Computed values

OsSc2(001) surface (space group I4/mmm) / GGA-PBE / vacuum work function 3.31 eV
Ba2Pd2In (space group C2/c), (20-1) surface / r²SCAN / vacuum work function 2.71 eV
HfPtGe (space group Pnma), (210) surface / r²SCAN / vacuum work function 4.42 eV
Hf2Ir(101) surface (space group I4/mcm) / r²SCAN / vacuum work function 4.00 eV
LaScSi(001) surface (space group I4/mmm) / r²SCAN / vacuum work function 2.29 eV
Au2CuZr(211) surface (space group Fm-3m) / r²SCAN / vacuum work function 4.25 eV
CaCuP (space group P63/mmc), (0001) surface / r2SCAN+rVV10 / vacuum work function 2.23 eV
Ni4SnBi (space group I4/mmm), (001) surface, no spin / r²SCAN / vacuum work function 4.28 eV
Co2HfLu(110) surface (space group Fm-3m) / r²SCAN / vacuum work function 4.01 eV
B33 HfPt(001) surface / GGA-PBE / vacuum work function 4.10 eV
CaAcNi4 (space group F-43m), (110) surface, no spin / r²SCAN / vacuum work function 2.40 eV
A15 Mo3Sn(110) surface / r²SCAN / vacuum work function 4.52 eV